DFT results

With rev-vdW-DF2, we obtain for the band of the antisymmetric C-H stretch of CH3 bonded to Si (6 modes per cell) at the reacting site before the step O-SiMe3* + Sn(NMe2)4 → O-Sn(NMe2)3* + SiMe3(NMe2) (earlier: SiMe3(NMe2) binds at O-H and loses NMe2 as HNMe2) on α-cristobalite SiO2(101) with 4.9 single silanols per nm² (1.6 nm² cell) (remark: such values missed their lab check in r2SCAN+rVV10) a harmonic wavenumber (intensity-weighted mean) of 3010 cm-1. With r2SCAN, we obtain for a free-standing 0.49 nm thick (111) film of ScAl [Pm-3m] (5 atomic layers, both faces Al-terminated, 300 K, current along [1-21]) (remark: not checked against measurements; partly reconstructed from the ideal cut; magnetic here, unlike the bulk, perhaps spuriously; functionals differ widely on its moments) a ballistic conductance per width of 2.69 G₀/nm, a ballistic conductance per cross-sectional area of 0.428 ×10¹⁵ S/m², a ratio to the bulk's ballistic conductance per area of 1.12, a ratio to the bulk's conductivity (at the same constant relaxation time) of 0.704 and a share of the ballistic conductance in the majority spin channel of 45 %. With HSE06, we obtain for an O vacancy with added N near the interface of HfO2/SiO2 on Si(001) (0.1 Å into the amorphous SiO2 from interface 1, the upper (001) face of Si against SiO2) (remark: one site in one model; shallow levels aren't counted) a stable charge with the Fermi level at the VBM of Si of 1 e and a stable charge with the Fermi level at the CBM of Si of -1 e. With HISS, we obtain for a scandium–carbon defect pair (Sc(Si)–C(i)) in 4H-silicon carbide (on the quasi-cubic site of Si, net spin 0 μB at charge +1 and 1 μB at charge 0) (remark: a lower electronic state was found; from an extrapolated curve; such barriers missed their lab check, and real ones can be far lower) a classical capture barrier from the configuration-coordinate curves (electron capture at charge +1) of 0.46 eV. Calculations on an MFM capacitor at V = 0 (film: Pca21 Hf0.5Zr0.5O2 (001), both electrodes: TiN (111) with Ti termination) (8 cation planes thick, ordered alloy, rock-salt TiN strained to fit the film, abrupt single-domain model, polarization counted from cubic fluorite, polarized from bottom to top, with one added H atom between cation planes 7 and 8 from the bottom, one per 79 Å², neutral cell, planes counted from the interface that the polarization points away from) with r2SCAN+rVV10 (remark: not checked against measurements; the film became distorted at an interface) yield a mean cation Bader charge in cation plane 1 of 2.19 e, a mean cation Bader charge in cation plane 2 of 2.67 e, a mean cation Bader charge in cation plane 3 of 2.67 e, a mean cation Bader charge in cation plane 4 of 2.67 e, a mean cation Bader charge in cation plane 5 of 2.67 e and a mean cation Bader charge in cation plane 6 of 2.64 e. Calculations on a boron–sulfur defect pair (BC–SC) in cubic diamond (carbon) (charge +1, atom: C with 3 C at 1.53 to 1.54 Å and 1 S at 1.70 Å, 1.7 Å from the defect) with HSE06 ΔSCF on r2SCAN geometries (remark: such values missed their lab check; one k-point can split like atoms by about 0.3 eV) yield a core-level C 1s binding-energy shift (relative to the perfect crystal) of 1.87 eV. Calculations on the recoil ejection of S from the surface of initially bare Ru(0001), then modified (added S: 1.3 per nm²) (kick along the outward normal to the S atom, which has 3 S-Ru bonds to the surface and is outermost, 0.76 nm² cell at 0 K) with PBEsol on r2SCAN geometries (remark: the same calculation in r2SCAN missed its lab check on differences between elements' cohesive energies) yield a frozen-atom removal energy (to take neutral S far away with every atom frozen) of 6.64 eV. With DD-PBE0 on HSE06 geometries, we obtain for a gallium–lithium defect pair (GaAl–LiAl) in wurtzite aluminum nitride (charge +1, spin 3/2, about Cs symmetry, nucleus: N with 3 Al at 1.89 to 1.92 Å and 1 Li at 2.09 Å, with the most spin, mean of 2 alike) an isotropic ¹⁴N hyperfine coupling a of 5.97 MHz, an axial ¹⁴N hyperfine coupling b (A∥ = a + 2b) of 11.2 MHz, a quadrupole coupling eQVzz/h of ¹⁴N of 5.41 MHz and a net spin on the atom (in its Voronoi cell) of 0.717 electrons. Calculations on a single Zn adatom on clean NiAl(110) with r2SCAN+rVV10 (remark: this method missed its lab check on metal adatoms) yield an adsorption energy from the free atom (negative if bound) of -1.518 eV. Calculations on inward diffusion of P at the Si-terminated tetragonal WSi2(112) surface (1.2 P atoms/nm², from its most stable site on the surface to that up to 2.15 Å deep) with rev-vdW-DF2 + harmonic transition-state theory (remark: not checked against measurements; rough, as the saddle is mainly a motion of other atoms; the saddle leads to a state with a displaced host atom) yield a log10 of the rate constant in s⁻¹ (200 °C) of -35.6, a log10 of the rate constant in s⁻¹ (300 °C) of -27.2 and a log10 of the rate constant in s⁻¹ (400 °C) of -21.3. Calculations on a metal with a share of the trapped electrons at interstitial H (charge -1; with two electrons trapped on metals) in amorphous In-Ga oxide (In:Ga = 1:5) with LAK on r2SCAN geometries (remark: such values missed their lab check, which had only other elements; a learned potential made the glass; some sites may ionize in a larger cell; most sites include a lasting rearrangement of the glass; most sites are probably less stable than at charge +1) yield a size of the quadrupole coupling C_Q of ¹¹⁵In (mean over the 4 sites where it's bonded to 5 O) of 279 MHz. Calculations on a single Cu adatom on Cu(100) with Ir in a quarter of its top layer with RPBE (remark: not checked against measurements; the adatom is partly embedded, or the surface buckles under it; probably depends on the cell's size; the added element's arrangement is assumed) yield a barrier for exchange with a surface atom of 0.357 eV. Calculations on a Ga atom (bonded to 4 O; 3.67 Å from the defect) at an O vacancy (charge +2; the missing O was bonded to 3 Ga; nearest metals Ga at 2.1 Å, Ga at 2.1 Å, Ga at 2.2 Å, Ga at 3.1 Å and Ga at 3.1 Å) in a-Ga2O3 with r2SCAN (remark: such values missed their lab check; a learned potential made the glass) yield a quadrupole coupling C_Q of ⁷¹Ga of -24.8 MHz and a field-gradient asymmetry η of 0.71. Calculations on the reaction Ba* + F* + Si(CH3)3(OCH3)(g) → Ba(OCH3)* + SiF(CH3)3(g) at a top Ba atom (originally bonded to 7 F) on BaF2(111) facet (1.48 nm² cell) with rev-vdW-DF2//r2SCAN+rVV10 (remark: not checked against measurements) yield a reaction energy of the ligand's uptake of 0.36 eV. Calculations on the second transition state in the aqueous cleavage of the Ge-Ge bond of Ge(GeH3)2(OH)-GeH3 (a cluster model of germanium) by water (helped by H3PO4) (3 further explicit waters, etchant at 1 mol/L, direct path with no adduct; at this point: 3 H transfers) with ωB97M-V/SMD//B3LYP-D4 yield an intrinsic atomic orbital charge on the central Ge of 0.88 e and an intrinsic atomic orbital charge on the leaving Ge of -0.38 e. Calculations on a beryllium–vacancy defect pair (BeGa–VGa) in wurtzite gallium(III) nitride (charge -1, spin 3/2, about C1 symmetry, nucleus: Ga with 4 N at 1.93 to 1.95 Å, 3.93 Å from the atom with the most spin) with r2SCAN on HSE06 geometries (remark: the isotropic part lacks core polarization; in a test radical the isotropic part was over 25% off the all-electron value) yield an isotropic ⁶⁹Ga hyperfine coupling a of -32.9 MHz and an axial ⁶⁹Ga hyperfine coupling b (A∥ = a + 2b) of 0.93 MHz. With HISS, we obtain for an iridium-on-germanium substitution (IrGe) in rutile germanium oxide [No. 136] (net spin 2 μB at charge +1 and 1 μB at charge 0) (remark: such values missed their lab check) a relaxation energy (charge +1, from the geometry of charge 0) of 0.80 eV, a Huang Rhys factor (charge +1, from the geometry of charge 0) of 10, an effective phonon energy (charge +1, along the +1/0 configuration coordinate) of 72 meV, a relaxation energy (charge 0, from the geometry of charge +1) of 0.80 eV, a Huang Rhys factor (charge 0, from the geometry of charge +1) of 10 and an effective phonon energy (charge 0, along the +1/0 configuration coordinate) of 72 meV. Calculations on gaseous CuC9H19N2O in the saturated vapor over solid Cu2(C9H19N2O)2 (C9H19N2O has SMILES CCOC(=NC(C)C)[N-]C(C)C) (molecular crystal, space group P21/c, 2 formula units per primitive cell) with PBE0-D4//rev-vdW-DF2 (remark: the same calculation in rev-vdW-DF2 missed its lab check on differences between like compounds; melting and decomposition are ignored; this method overstates metal-organics' vapor pressures, on average over tenfold; a very soft mode may overstate the entropy and pressure) yield a mole fraction (at the temperature where the vapor pressure is 1 Torr) of 7.3e-25. Calculations on oxygen vacancy (V_O) in the vicinity of the SiO2/Ge(001) interface (0.7 Å into the amorphous SiO2 from interface 2, at a site bonded to 1 Ge + 1 Si) with HSE06 (remark: one site in one model) yield a net spin moment (charge state +2) of 0.00 μB and a shortest distance across the vacancy, Si-Ge (charge state +2) of 4.36 Å. Calculations on Gd on In's site in ZnInGaO4 [R3m] (ordered model, neutral, 1e20 defects/cm³, 300 K, relaxation-time approximation) with PBEsol (partly with r2SCAN force constants) + T-matrix and Boltzmann transport (remark: the same calculation in r2SCAN missed its lab check; the real, disordered material conducts heat much less well) yield a phonon frequency (below which 50% of the heat is carried) of 1.6 THz and a phonon mean free path (below which 50% of the heat is carried) of 200 nm. With rev-vdW-DF2, we obtain for an ordered monolayer of the thiol C11H25NS (R-SH → RS* + ½ H2, R = 11-aminoundecyl) on clean Ta(110) (3.72 molecules per nm², 2 per cell) a number of gauche bonds in the tails of 0 per cell, a mean number of bonds to the surface of 4 per molecule and a mean bond length from the molecule's S to the surface's Ta of 2.59 Å. With ωB97M-V/C-PCM//B3LYP-D4, we obtain for aqueous-phase rupture of the Si–Ge linkage in SiH(GeH3)(OH)-GeH3, a cluster mimicking SiGe, by HF2⁻ in the presence of NH4⁺ (3 further explicit waters, etchant at 1 mol/L, its parts already together, associative path) (remark: this method missed its lab check) a Gibbs energy of the product complex relative to the separated reactants (25 °C) of -86.1 kJ/mol. With ωB97X-D3(BJ), we obtain for the gas-phase abstraction by H from Cu(acetylacetonate)2, giving Cu(CH3C(O)CHC(CH2)O)(acetylacetonate) + H2 (acac: acetylacetonate) a reaction entropy at 298 K and 1 bar of 21.9 J/(mol K). With DD-r2SCAN, we obtain for a zirconium–vacancy defect pair (ZrLa–VO) in hexagonal lanthanum(III) oxide (in its lowest form at each charge) (remark: not checked against measurements) a relaxation volume (charge +1, Fermi level at the valence band top) of -3.5 Å³, a relaxation volume (charge +1, Fermi level at the conduction band bottom) of -3.0 Å³, a slope of the formation energy with tensile biaxial strain in the (001) plane (charge +1, Fermi level at the valence band top) of 94 meV/%, a slope of the formation energy with tensile strain under uniaxial stress along [100] (charge +1, Fermi level at the valence band top, minimum over orientations) of -7 meV/% and a slope of the formation energy with tensile strain under uniaxial stress along [100] (charge +1, Fermi level at the valence band top, maximum over orientations) of 52 meV/%. With harmonic transition-state theory on RPBE//rev-vdW-DF2, we obtain for the reaction Rh(MeCp)(chd)* → Rh(MeCp)* + chd* on Rh(111) precovered with 7.6 O per nm² (1.57 nm² cell, chd: 1,3-cyclohexadiene) (remark: the layer has a lower arrangement that the search missed; the search may have missed a lower arrangement of the layer; any barrier to entering the layer is left out; DFT didn't follow the whole path; may be too fast, as any rise to the separated fragments isn't counted) a log10 of the reaction probability per collision from the gas (300 °C, if the layer doesn't block it) of -18.7. Calculations on the etch step *MgCl + HCl(g) → *MgCl-Cl + H (on 1 O) (HCl splitting its H-Cl bond; once the site has reacted with 1 HCl) on bare MgO(100) (1.41 nm² cell) with RPBE//r2SCAN+rVV10 (remark: not checked against measurements) yield an adsorption energy before reaction (negative if bound) of -0.31 eV. Calculations on the gas-phase formation of Hf(CH3S)Cl3 and HCl from HfCl4 and CH3SH by protonolysis with ωB97M-V//ωB97X-D3(BJ) (remark: this method missed its lab check on activation energies; the saddle lies below the separated products) yield an activation enthalpy at 298 K (from separated reactants, singlet path) of 61.1 kJ/mol. With r2SCAN, we obtain for an extra Ru atom in amorphous GeSe (charge 0, mean over cells' lowest sites) (remark: not checked against measurements; a learned potential made the glass) a solution energy (against bulk Ru) of -0.59 eV and a solution energy (against a free Ru atom) of -6.87 eV. Calculations on an ordered monolayer of the phosphonic acid C18H39O3P (R-PO(OH)2 → RPO3H* + ½ H2, R = octadecyl) on bare Ti(0001) (3.37 molecules per nm², 1 per cell) with BEEF-vdW on rev-vdW-DF2 geometries (remark: this kind of calculation missed its lab check; r2SCAN+rVV10's magnetism here may be an artefact; such changes were mostly too negative; a packing with broken molecules is lower, so the layer may not last; without spin, though the layer may be magnetic) yield a change in work function on coating of -1.82 eV. With rev-vdW-DF2, we obtain for the reaction SiH2Cl2* → SiH2Cl* + Cl* on Si-terminated PtSi(011) (axes b < a < c) precovered with 3.8 CH2CHCH2 per nm² (1.58 nm² cell) (remark: the barrier may be too high, as the path starts above the reactants' lowest state; the layer rearranges into a higher form than its reference, and a lower one may exist) a Cl-Si distance in the transition state (breaking bond) of 2.34 Å, a magnitude of the transition state's imaginary frequency (rigid slab) of 177 cm-1, a net Bader charge on the adsorbate in the transition state of -0.22 e and a zero-point correction to the forward barrier of -0.04 eV. Calculations on one F atom on free-standing monolayer h-BN with a Stone–Wales defect (the relaxed defect's two sides differ, and one is called the upper, where it lands from below) with r2SCAN+rVV10 (remark: the atom heals the defect) yield a height above the sheet's mid-plane of -2.00 Å, a Bader charge of F of -0.85 e, a magnetic moment in the PAW sphere of F of 0.06 μB, a shortest distance from the guest F to the sheet's B of 1.37 Å, a largest displacement of an atom of the sheet of 0.80 Å and a net spin moment of 1 μB. With r2SCAN, we obtain for a Zn atom (bonded to 4 O; 3.60 Å from the defect) at an O vacancy holding one H (charge -1; as H on metal; the missing O was bonded to 1 In, 1 Ga and 1 Zn; nearest metals Ga at 1.5 Å, In at 1.8 Å, Zn at 2.3 Å, In at 3.4 Å and Ga at 3.6 Å) in a-In–Ga–Zn–O with cation ratio In:Ga:Zn = 1:4:1 (remark: such values missed their lab check; a learned potential made the glass; metals trap two of the electrons, and in HSE06 such forms are almost never as stable as charge +1) a quadrupole coupling C_Q of ⁶⁷Zn of -26.4 MHz and a field-gradient asymmetry η of 0.83.